DFT results

Formula	Case	Theory	Result
homogeneous gas reaction in which YCl$_{3}$ and BH$_{3}$ swap ligands to yield YHCl$_{2}$ and BH$_{2}$Cl	-	ωB97X-D3(BJ)	Y-Cl distance (reacting bond in the first reactant) 2.43 Å; Y-Cl Mayer bond order (reacting bond in the first reactant) 1.02; Hirshfeld charge on the Y in the first reactant 0.87 e; B-H distance (reacting bond in the second reactant) 1.20 Å; B-H Mayer bond order (reacting bond in the second reactant) 0.98; Hirshfeld charge on the B in the second reactant 0.18 e
gaseous YCl3	name: yttrium trichloride	ωB97X-D3(BJ)	Y-Cl distance (center to ligand) 2.433 Å; Cl-Y-Cl angle 120 degrees